Simulation summary

compound & space group & method & elastic shear modulus [GPa] & Young's modulus E [GPa] \\
\hline
Hg$_{2}$Au$_{2}$Pd$_{5}$Sb & Cmmm & r2SCAN meta-GGA & 18 & 51 \\